First-principles data

## otherwise clean InSb(110) surface, reaction CH3* + H* → CH4(g) (recombinative desorption) at two bonded surface atoms (In-CH3 and Sb-H), 1.80 nm² cell
rev-vdW-DF2//r2SCAN+rVV10 results
remark: r2SCAN+rVV10 missed its lab check on barriers
activation energy Ea: 1.23 eV
energy barrier of the reverse surface reaction, from adsorbed products: 2.15 eV

## an N dangling bond (backed by two Si) with added H near the interface of Si3N4 on Si(001), 0.1 Å into the amorphous Si3N4 from interface 2
HSE06 results
remark: one site in one model; a lower structure may be missing; not checked against measurements
ΔE_rxn for passivation (ref. molecular H2, EF at Si midgap, neg. = exothermic): -1.96 eV

## monolayer PtS2 on a polar monolayer of CuBiP2S6, √3×√3 on 1×1 cells, rotated by 30°, the polar layer strained to fit, the polar layer's dipole towards PtS2, which lies on its side with the Cu
r2SCAN+rVV10 results
remark: not checked against measurements
conduction-band offset (CBO) of PtS2 with respect to the polar layer: -0.942 eV
PtS2 CBM referenced to the vacuum level on the polar-layer side: -4.774 eV

## Σ3 (111)[1-10] symmetric tilt grain boundary in L12 Al3Sc, pulled along its normal at 0 K with the lateral lattice held, 40-site bicrystal 5.8 Å across at its narrowest with boundaries 12 Å apart, 450 eV cutoff
PBEsol results
remark: not checked against measurements; usually a few % past an instability
theoretical strength σth (maximum normal stress in tension): 14.9 GPa

## amorphous sp²-bonded BN, reaction B-N + H2S → B-SH + H-N of one molecule with one B-N bond, at one 1.48 Å bond picked for a low transition state and for a low product, with the attacked B bonded to 3 N, and the leaving N to 3 B at angles of 102° and 143° to the bond, in the product
r2SCAN+rVV10 results
remark: the glass is a bond-switching model; other bonds change too
B–N distance for the scissile bond (attacked to departing atom): 3.40 Å
d(B–S) between the attacked atom and the S from the molecule: 1.82 Å
S–H distance (S from the molecule, H the transferred atom): 3.63 Å
distance d(N–H) between the leaving and transferred atoms: 1.02 Å

## molybdenum carbide (MoC) [No. 187], Ni replacing C (NiC)
optB86b-vdW on r2SCAN geometries results
remark: not checked against measurements
defect formation energy of dissolved Ni, carbon chemical potential from diamond, Ni from its bulk: 4.62 eV

## short-circuited Pd/o-HfO2/Pd heterostructure (polar Pca2_1 phase, all layers (111)-oriented), 6 cation planes thick, fcc Pd strained to fit the film, abrupt single-domain model, polarization counted from cubic fluorite, at the interface that the polarization points away from
r2SCAN+rVV10 results
remark: not checked against measurements
interfacial O–Pd contact density (O in the film, Pd in the electrode): 6.7 per nm²
length of the shortest contact between oxygen in the film and palladium in the electrode: 2.00 Å
mean contact distance between the film's oxygen and the electrode's palladium atoms: 2.11 Å
interfacial Hf–Pd contact density (Hf in the film, Pd in the electrode): 26.7 per nm²
length of the shortest contact between hafnium in the film and palladium in the electrode: 3.01 Å
mean contact distance between the film's hafnium and the electrode's palladium atoms: 3.42 Å

## amorphous In-Ga-Zn-O (In:Ga:Zn = 4:2:3), O atom (bonded to 2 In, 1 Ga and 1 Zn; 3.19 Å from the defect) at an O vacancy (charge 0; the missing O was bonded to 1 In, 1 Ga and 1 Zn; nearest metals Ga at 1.7 Å, Zn at 1.9 Å, In at 2.4 Å, Zn at 3.0 Å and Zn at 3.5 Å)
r²SCAN results
remark: not checked against measurements; a learned potential made the glass; with the core hole its sign may differ
O 1s XPS binding energy shift (initial-state approximation) referenced to the mean of all O sites in the defect-free film: 0.43 eV
initial-state O 1s core-level binding energy shift relative to the same atom in the defect-free structure: 0.16 eV

## V_O near an interface of Hf0.5Zr0.5O2/SiO2/Si(001), 4.6 Å into the amorphous Hf0.5Zr0.5O2 from interface 2, the first interface of SiO2 with Hf0.5Zr0.5O2, at a site bonded to 2 Hf + 1 Zr, Fermi level at the VBM of Si, against O2 molecules
HSE06 results
remark: one site in one model; not converged with the cell's size; not checked against measurements
E^f (q = +1): 4.71 eV

## Te-doped 2H-WS2 (P63/mmc) with 2.08% of S sites substituted (7.7×10²⁰ cm⁻³), bulk layered crystal, periodic array of neutral dopants, at the undoped r2SCAN+rVV10 lattice, no spin-orbit coupling
TASK on r2SCAN+rVV10 geometries results
remark: not checked against measurements
valence-band shift ΔEv relative to the undoped crystal, aligned at the host cores: 0.010 eV
Bloch spectral weight of the VB edge: 99 %
VBM weight on Te: 0.6 %
dopant-induced CB edge shift (host-core reference): -0.030 eV
fraction of spectral weight preserved at the conduction band edge: 97 %
CBM weight on Te: 1.9 %

## non-crystalline In-Ga oxide of metal composition In:Ga = 2:1, In atom (neighbours O at 2.13, 2.14, 2.17, 2.20, 2.24 and 2.62 Å; nearest metal Ga at 3.01 Å; 4.86 Å from the defect) at an O vacancy holding one H (charge 0; as H on metal; the missing O was bonded to 2 In and 2 Ga; nearest metals Ga at 1.9 Å, Ga at 2.1 Å, In at 2.2 Å, In at 2.6 Å and Ga at 3.4 Å)
HSE06 on r2SCAN geometries results
remark: not checked against measurements; a learned potential made the glass; the structure isn't a minimum in HSE06; it may ionize in a larger cell; this method's Ga and In couplings were 30 to 70% too small in two measured radicals; the isotropic part lacks core polarization; this form is never the stable one in HSE06
Fermi contact term for ¹¹⁵In: 147 MHz
¹¹⁵In hyperfine interaction along the principal axis of weakest coupling: 144 MHz
¹¹⁵In hyperfine coupling tensor principal component (intermediate in magnitude): 144 MHz
largest-magnitude principal value of the ¹¹⁵In hyperfine tensor: 152 MHz

## a shorted capacitor of wurtzite AlN (0001) between Pt(111) electrodes, 8 cation planes thick, fcc Pt strained to fit the film, abrupt single-domain model, with 1/3 N removed for each outermost cation at its top interface, polarized toward the top interface
PBEsol with a finer k-mesh on r2SCAN+rVV10 geometries results
remark: the same calculation in HSE06 missed its lab check; an electrode reconstructed
conduction-band offset from the electrode Fermi level (P away from the interface): 2.92 eV
EC − EF at the interface that the polarisation points towards: 1.10 eV
Schottky barrier for holes ΦBp (P away from the contact): 1.24 eV
Φp (P pointing toward the interface): 3.06 eV